gaseous Ru(C6H6)(cod), name: (benzene)(1,5-cyclooctadiene)ruthenium | ωB97M-V//ωB97X-D3(BJ) | energy change on structural relaxation of the cation after vertical ionization -0.71 eV
gaseous nBuSH, name: 1-butanethiol | ωB97M-V//ωB97X-D3(BJ) | energy change on structural relaxation of the cation after vertical ionization -0.12 eV
gaseous AsCl2(NEtMe), name: dichloro(ethylmethylamino)arsine | ωB97M-V//ωB97X-D3(BJ) (remark: the ion is at best metastable) | energy change on structural relaxation of the cation after vertical ionization -0.69 eV
gaseous ZrMeCl2, name: dichloro(methyl)zirconium | ωB97M-V//ωB97X-D3(BJ) | energy change on structural relaxation of the cation after vertical ionization -0.34 eV
gaseous BBr3, name: boron tribromide | ωB97M-V//ωB97X-D3(BJ) | energy change on structural relaxation of the cation after vertical ionization -0.23 eV | energy of the relaxed anion relative to the anion at the neutral geometry -0.50 eV
gaseous SnH2(NMe2)2, name: bis(dimethylamido)dihydridotin | ωB97M-V//ωB97X-D3(BJ) | energy change on structural relaxation of the cation after vertical ionization -0.67 eV
gaseous ReO3F, name: fluorotrioxorhenium | ωB97M-V//ωB97X-D3(BJ) | energy change on structural relaxation of the cation after vertical ionization -0.35 eV | energy of the relaxed anion relative to the anion at the neutral geometry -0.74 eV
gaseous Ta(NtBu)H2, name: (tert-butylimido)dihydridotantalum | ωB97M-V//ωB97X-D3(BJ) | energy change on structural relaxation of the cation after vertical ionization -0.41 eV
gaseous SiClI, name: chloroiodosilylene | ωB97M-V//ωB97X-D3(BJ) | energy change on structural relaxation of the cation after vertical ionization -0.33 eV | energy of the relaxed anion relative to the anion at the neutral geometry -0.27 eV
gaseous Al(NMe2)2, name: bis(dimethylamido)aluminium | ωB97M-V//ωB97X-D3(BJ) | energy change on structural relaxation of the cation after vertical ionization -0.95 eV | energy of the relaxed anion relative to the anion at the neutral geometry -0.37 eV
gaseous NHBr2, name: dibromoamine | ωB97M-V//ωB97X-D3(BJ) | energy change on structural relaxation of the cation after vertical ionization -0.72 eV | adiabatic minus vertical energy of the anion (relaxed anion is a loose complex of fragments) -1.64 eV
gaseous AlCl2(NHMe), name: dichloro(methylamido)aluminium | ωB97M-V//ωB97X-D3(BJ) | energy change on structural relaxation of the cation after vertical ionization -0.49 eV